Computed values

Calculations on initially clean rutile GeO2(110) with 1.9 adsorbed HF molecules per nm² (simulation cell with a 1.07 nm² cross-section parallel to the surface) with r²SCAN+rVV10 (remark: from a provisional projection; sensitive to the slab's thickness) yield a mean ICOHP of the intact Ge–O back bonds before modification, for surface Ge bonded to 1 F of the added atoms of -6.25 eV and a back-bond strength as mean ICOHP after modification, intact Ge–O bonds of surface Ge bonded to 1 added F of -5.44 eV.

Calculations on the initially clean α-MoO3(010) surface after adsorption of 3.1 HCl molecules per nm² (simulation cell with a 1.29 nm² cross-section parallel to the surface) with r²SCAN+rVV10 (remark: a rebuilt layer, which a real surface needn't reach; from a provisional projection; the slab may be too thin) yield a pre-modification ⟨ICOHP(Mo–O)⟩ over unbroken backbonds of outward-displaced surface Mo coordinated by 3 added Cl of -9.18 eV and a mean post-modification ICOHP of the unbroken back bonds to oxygen for a lifted surface molybdenum atom bonded to 3 of the added chlorine atoms of -2.60 eV.

Calculations on initially bare tetragonal SrTiO3(001), TiO2-ended, after replacing 14.9 O per nm² by S (simulation cell with a 1.21 nm² cross-section parallel to the surface) with r²SCAN+rVV10 (remark: a rebuilt layer, which a real surface needn't reach; from a provisional projection) yield a mean ICOHP of the intact Sr–O back bonds before modification, for surface Sr bonded to 4 S of the added atoms of -0.53 eV and a back-bond strength as mean ICOHP after modification, intact Sr–O bonds of surface Sr bonded to 4 added S of -0.64 eV.